First-principles data

Calculations on random substitution of aluminum by ruthenium in tetragonal Ru₂Al₃ (I4/mmm, no. 139) (3.0 per 100 lattice sites, i.e. 5% of the Al sublattice, ferromagnetic initialization, static lattice, directionally averaged) with r2SCAN + Kubo-Greenwood on PBEsol geometries (remark: over 15% unsure, as the sampled cells differ; some moments ended antiparallel, which may not be the lowest order; this functional tends to overestimate metals' moments; relaxed without spin) yield a residual resistivity ρ_↑ of the spin channel parallel to the initial magnetic moments of 210 μΩ cm and a spin-down residual resistivity (spin antiparallel to the initial moments) of 250 μΩ cm.
With PBEsol + Kubo-Greenwood, we obtain for random substitution of ruthenium by manganese in hexagonal ruthenium metal (P6₃/mmc, no. 194) (12.0 for every 100 sites of the host lattice, starting from ferromagnetic order, stationary atoms, mean over transport directions) (remark: functionals differ widely on it; some moments ended antiparallel, which may not be the lowest order) a residual resistivity ρ_↑ of the spin channel parallel to the initial magnetic moments of 6.2 μΩ cm and a spin-down residual resistivity (spin antiparallel to the initial moments) of 7.3 μΩ cm.
Calculations on amorphous VSi2 (melt-quenched, begun with parallel moments, atoms at rest) with PBEsol + Kubo-Greenwood (remark: this method missed its lab check on glasses; such Si-rich glasses come out far too low; not fully relaxed; a learned potential made the glass) yield a ρ_0 of the parallel-spin channel alone, relative to the starting moments of 400 μΩ cm and a residual resistivity of the spin channel antiparallel to the starting moments of 400 μΩ cm.
With PBEsol + Kubo-Greenwood, we obtain for randomly placed interstitial C atoms in CoSi (P213) (12.0 per 100 lattice sites, begun with parallel moments, atoms at rest, averaged over directions) (remark: not checked against measurements; unreliable and perhaps mostly an artifact, as the method gives even the perfect crystal a sizable resistivity; the host has few or slow carriers, so it may be off severalfold; the interstitials may not be on their most stable site; another site could change it twofold or more; the lattice partly rebuilt itself on relaxing; a cell changed shape, which a film might not allow; not fully relaxed) a residual resistivity ρ_↑ of the spin channel parallel to the initial magnetic moments of 630 μΩ cm and a spin-down residual resistivity (spin antiparallel to the initial moments) of 630 μΩ cm.
Calculations on antisite disorder in ScAl (Pm-3m) (long-range order parameter 0.00, where 1 is ordered and 0 random, begun with parallel moments, atoms at rest, averaged over directions) with r2SCAN + Kubo-Greenwood on PBEsol geometries (remark: not checked against measurements; the lattice partly rebuilt itself on relaxing; a cell changed shape, which a film might not allow; this functional tends to overestimate metals' moments; relaxed without spin) yield a residual resistivity ρ_↑ of the spin channel parallel to the initial magnetic moments of 370 μΩ cm and a spin-down residual resistivity (spin antiparallel to the initial moments) of 360 μΩ cm.
Calculations on randomly located boron interstitial defects (B_i) in hexagonal cobalt (P6₃/mmc, no. 194) (12.0 for every 100 sites of the host lattice, starting from ferromagnetic order, stationary atoms, mean over transport directions) with PBEsol + Kubo-Greenwood (remark: not checked against measurements; functionals differ widely on it; from only two cells; many defects may have changed form on relaxing; a cell changed shape, which a film might not allow) yield a residual resistivity ρ_↑ of the spin channel parallel to the initial magnetic moments of 66 μΩ cm and a spin-down residual resistivity (spin antiparallel to the initial moments) of 190 μΩ cm.
With PBEsol + Kubo-Greenwood, we obtain for amorphous-phase Ni₇₂Al₁₈O₁₀ (melt-quenched, ferromagnetic initial moments, static lattice) (remark: this method missed its lab check on glasses; its elements have begun to separate, so it may depend on the cell's size; a learned potential made the glass) a ρ_0 of the parallel-spin channel alone, relative to the starting moments of 210 μΩ cm and a residual resistivity of the spin channel antiparallel to the starting moments of 220 μΩ cm.
Calculations on Si lattice sites left vacant at random in orthorhombic titanium monosilicide (Pnma, no. 62) (3.1 per 100 lattice sites, i.e. 6% of the Si sublattice, ferromagnetic initialization, static lattice, directionally averaged) with PBEsol + Kubo-Greenwood (remark: may be somewhat high, as the method gives the perfect crystal a resistivity too; the host has few or slow carriers, so it may be off severalfold; relaxed without spin) yield a residual resistivity ρ_↑ of the spin channel parallel to the initial magnetic moments of 280 μΩ cm and a spin-down residual resistivity (spin antiparallel to the initial moments) of 280 μΩ cm.
Calculations on site-exchange disorder in cubic ruthenium aluminide (Pm3̄m, no. 221) (S = 0.91 on a scale from 0 (random) to 1 (ordered), ferromagnetic start, no lattice vibrations, directional average) with LDA + Kubo-Greenwood on PBEsol geometries (remark: not checked against measurements) yield a residual resistivity ρ_↑ of the spin channel parallel to the initial magnetic moments of 91 μΩ cm and a spin-down residual resistivity (spin antiparallel to the initial moments) of 90 μΩ cm.